Simulation summary

Within r2SCAN+rVV10, the reaction Al-O + H2 → Al-H + H-O of one molecule with one Al-O bond in non-crystalline HfAl$_2$O$_5$ (at one 1.82 Å bond picked as typical, with the attacked Al bonded to 5 O, and the leaving O to 3 Al at angles of 98° and 132° to the bond, at the transition state) (remark: a learned potential made the glass; other bonds change too; the attacked bond doesn't fully break) is found to have an imaginary wavenumber with the rest of the glass held still of 639 cm-1, a distance from the attacked Al to the leaving O of 2.11 Å, a distance from the attacked Al to the molecule's attacking H of 1.72 Å, a distance from the molecule's attacking H to the transferred H of 1.15 Å and a distance from the leaving O to the transferred H of 1.13 Å.
The reaction Si-O + H2S → Si-SH + H-O of one molecule with one Si-O bond in P-doped amorphous SiO2 (PSG) with eight Si atoms for every P atom (simulation cell Si$_{32}$P$_4$O$_{74}$) (at one 1.61 Å bond picked as typical, with the attacked Si bonded to 4 O, and the leaving O to 2 Si at an angle of 158° to the bond, at the transition state) was studied in r2SCAN+rVV10 (remark: the glass is a bond-switching model), where its imaginary wavenumber with the rest of the glass held still equals 130 cm-1, its distance from the attacked Si to the leaving O equals 1.99 Å, its distance from the attacked Si to the molecule's S equals 2.36 Å, its distance from the molecule's S to the transferred H equals 1.83 Å and its distance from the leaving O to the transferred H equals 1.07 Å.
The reaction Si-H + H2 → Si-H + H2 of one molecule with one Si-H bond in hydrogenated amorphous silicon carbonitride (SiCN:H) with 21% H (modelled as Si46N32C26H28) (at one 1.47 Å bond picked for a low transition state, with the attacked Si bonded to 1 H, 2 N and 1 C, and the leaving H to 1 Si, at the transition state) was studied in r2SCAN+rVV10 (remark: the glass is a bond-switching model; the highest of 2 saddles; the H passes by way of another atom), where its imaginary wavenumber with the rest of the glass held still equals 1045 cm-1, its distance from the attacked Si to the leaving H equals 1.92 Å, its distance from the attacked Si to the molecule's attacking H equals 1.49 Å, its distance from the molecule's attacking H to the transferred H equals 1.80 Å and its distance from the leaving H to the transferred H equals 1.01 Å.
The reaction Si-F + H2S → Si-SH + HF of one molecule with one Si-F bond in amorphous Si$_{36}$F$_8$O$_{68}$ representing fluorosilicate glass (SiOF) with 7 at.% F (at one 1.58 Å bond picked as typical, with the attacked Si bonded to F at 1.58, O at 1.61, O at 1.61 and O at 1.61 Å, and the leaving F to 1 Si, at the transition state) was studied in r2SCAN+rVV10 (remark: the glass is a bond-switching model), where its imaginary wavenumber with the rest of the glass held still equals 660 cm-1, its distance from the attacked Si to the leaving F equals 1.99 Å, its distance from the attacked Si to the molecule's S equals 2.23 Å, its distance from the molecule's S to the transferred H equals 1.50 Å and its distance from the leaving F to the transferred H equals 1.31 Å.
The reaction Ti-O + NH3 → Ti-NH2 + H-O of one molecule with one Ti-O bond in amorphous TiSi2O6 (at one 1.79 Å bond picked as typical, with the attacked Ti bonded to 5 O, and the leaving O to 2 Ti at an angle of 120° to the bond, at the transition state) was studied in r2SCAN+rVV10 (remark: a learned potential made the glass; the attacked bond doesn't fully break; a higher saddle may lie on the way), where its imaginary wavenumber with the rest of the glass held still equals 331 cm-1, its distance from the attacked Ti to the leaving O equals 2.08 Å, its distance from the attacked Ti to the molecule's N equals 2.00 Å, its distance from the molecule's N to the transferred H equals 1.67 Å and its distance from the leaving O to the transferred H equals 1.02 Å.
The reaction Si-Si + HCl → Si-Cl + H-Si of one molecule with one Si-Si bond in amorphous SiOₓ with x = 1.5 (modelled as Si44O66) (at one 2.31 Å bond picked as typical, with the attacked Si bonded to 1 O and 3 Si, and the leaving Si to 3 O and 1 Si at angles of 105°, 111° and 116° to the bond, at the transition state) was studied in r2SCAN+rVV10 (remark: the glass is a bond-switching model; other bonds change too), where its imaginary wavenumber with the rest of the glass held still equals 722 cm-1, its distance from the attacked Si to the leaving Si equals 2.54 Å, its distance from the attacked Si to the molecule's Cl equals 2.75 Å, its distance from the molecule's Cl to the transferred H equals 1.84 Å and its distance from the leaving Si to the transferred H equals 1.83 Å.